First-principles data

| Compound | Symmetry | Case | Functional | Remark | Calculated energy gap [eV] | lab value |
|---|---|---|---|---|---|---|
| CdClSb | P21/m | - | r2SCAN50 | - | 3.25 | - |
| Ba2GaNbO6 | Fm-3m | -3% biaxial strain in the (111) plane | r2SCAN+D3(BJ)-ATM | - | 3.78 | - |
| Al2AsO8V | F-43m | - | DD-RSH-CAM | - | 6.73 | - |
| AlTi2 | I4/mcm | - | PBEsol | - | 0.00 | - |
| InSbSn | P63mc | -2.4% uniaxial strain along [0001] | LDA | - | 0.00 | - |
| lithium hexafluorostannate | P-31m | - | HSE06 | - | 7.83 | - |
| Mo3SSe3Te2 | Cm | - | HISS+SOC | - | 1.31 | - |
| Mg4ZnO5 | I4/m | +0.5% biaxial strain in the (100) plane | DD-PBE0 | - | 6.20 | - |
| As2Ga4NSb | I-42m | at 1 GPa | HSE06 | - | 1.08 | - |
| Al5Bi2PSb2 | R3m | -0.8% biaxial strain in the (0001) plane | HSE06 | - | 0.43 | - |
| GeO4Si | I41md | -2% uniaxial strain along [110] | HSE06 | - | 5.39 | - |
| Ti3HfCN3 | P4/mmm | - | HSE06 | - | 0.00 | - |
| N2Nb3 | R-3c | - | vdW-DF3-opt2 | - | 0.00 | - |
| La2NO3Pd2 | Fmmm | - | PBEsol+DMFT | - | 0.00 | - |
| CoNiPtSc3 | I4/mmm | - | HSE06 | - | 0.00 | - |
| Cu3As2O8 | P-1 | - | MS0 | not the ground state | 1.33 | - |
| InS | C2/m | - | DD-r2SCANH+SOC | - | 1.95 | InS (orthorhombic, Pnnm): band gap 1.9 eV |
| ClHfS2Tl | P21/m | -3% uniaxial strain along [010] | LDA | - | 1.23 | - |
| AsBi3S3Te3 | Pm | - | HSE06+D3(BJ) | - | 0.50 | - |
| CdPb3SnTe5 | R3m | - | HSE06 | - | 0.59 | - |
| γ′-GaSe | R-3m | - | r2SCAN0 | - | 2.59 | GaSe (phase not stated): band gap 2.0 eV |
| tetragonal barium dioxide | - | -4.5% biaxial strain in the (110) plane, other dimensions held | GW (G0W0@HSE06) | - | 4.29 | - |
| Br2IInSn | C2/m | - | HSE06 | - | 2.23 | - |
| MgCN2 | R-3m | at 8 GPa | HSE06@PBE | - | 4.95 | - |